First-principles data

Compound, Symmetry, Case, Theory, Remark, Result
monoclinic WSnGe2O8, P2/m, -, SevenNet-0 (machine-learned potential), -, cell volume per atom 11.1 A^3/atom
PbSnTe2, P4/mmm, -, TPSS, -, cell volume per atom 33.8 A^3/atom
orthorhombic K2Au2GeSe4, Fddd, -, PBE, -, "calculated density 5.334 g/cm³; mean nearest-neighbor separation 2.659 Å; a 6.512 Å; length of lattice vector b 13.98 Å; c-axis lattice parameter 23.54 Å; ⟨dNN⟩ (Au site, 2-fold coordination) 2.455 Å"
monoclinic ordered PbSe0.6Te0.4, C2/m, -1.6% biaxial strain parallel to (0001), rev-vdW-DF2, -, calculated band gap Eg 0.30 eV
hexagonal K3Cl2I, P-6m2, -, HSEsol, -, calculated minimum direct energy gap 4.470 eV
hexagonal ordered Co2Si0.5Ge0.5, P-6m2, -, r2SCAN+rVV10, doubtful: it includes the strain energy of another functional's geometry, formation energy per atom -0.07 eV per atom
monoclinic SiCl3, C2/m, +2.25% shear deformation between [010] and [100], LDA, -, E_strained − E_unstrained 0.324 meV atom⁻¹; σ_shear 0.181 GPa
hexagonal AlB3N4, P-6m2, -, HSE06, -, calculated band gap Eg 3.84 eV